First-principles data

r2SCAN meta-GGA gives the neutral V_Pd defect in Mg₄Pd₂Sr in P4₂/mnm, No. 136 (supercell size: 28 atoms, reference: pure elements) a formation energy of 1.9 eV.
HSE06 hybrid DFT predicts that the neutral Sb_Ta defect in GaSbTa₆ in Pm3̄, No. 200 (supercell size: 32 atoms, reference: pure elements) (remark: doubtful: it includes the strain energy of another functional's geometry) has a formation energy of 0.6 eV.
HSE06 hybrid DFT gives a neutral Rh vacancy in LaRhGa in P63/mmc (24-atom cell, from the pure elements) (remark: doubtful: it includes the strain energy of another functional's geometry) a formation energy of 2.2 eV.
rMS-RPBEl predicts that a neutral Ni vacancy in Ti2Ni2Ga in P4/mbm (30-atom cell, from the pure elements) (remark: doubtful: it includes the strain energy of another functional's geometry) has a formation energy of 1.0 eV.
SevenNet-l3i5 (machine-learned potential) gives the neutral Au_Pt defect (site 1 of 3) in AuPt₅Zn₂ in Pbam, No. 55 (supercell size: 32 atoms, reference: pure elements) a formation energy of 0.3 eV.
rVV10 predicts that the neutral V_Se defect (next to 2 Hf and 1 Ta) in HfSe₆SnTa in Cm, No. 8 (supercell size: 27 atoms, reference: pure elements) has a formation energy of 2.0 eV.
r2SCAN meta-GGA predicts that the neutral Nᵢ defect in MnNi₁₄Ta in P4/mmm, No. 123 (supercell size: 32 atoms, reference: pure elements) (remark: doubtful: it includes the strain energy of another functional's geometry) has a formation energy of 0.8 eV.
GGA-PBEsol predicts that a neutral Al vacancy in V2CoAl in I4/mmm (32-atom cell, from the pure elements) has a formation energy of 3.3 eV.
GGA-PBEsol predicts that the neutral V_N defect (site 3 of 4) in ordered Zr₁.₂₅Ti₀.₇₅N in Pmm2, No. 25 (supercell size: 36 atoms, reference: pure elements) has a formation energy of 4.6 eV.
r2SCAN+SOC gives the neutral V_Sc defect in In₃Ru₂Sc₃ in P31m, No. 157 (supercell size: 24 atoms, reference: pure elements) a formation energy of 3.3 eV.
r2SCAN meta-GGA predicts that the neutral V_As defect in As₂Hf₆Pd in P31m, No. 157 (supercell size: 27 atoms, reference: pure elements) has a formation energy of 4.9 eV.
GGA-PBEsol predicts that a neutral Sn-on-Ir antisite in Sc3Ir2NiSn3 in P31m (27-atom cell, from the pure elements) (remark: doubtful) has a formation energy of 1.7 eV.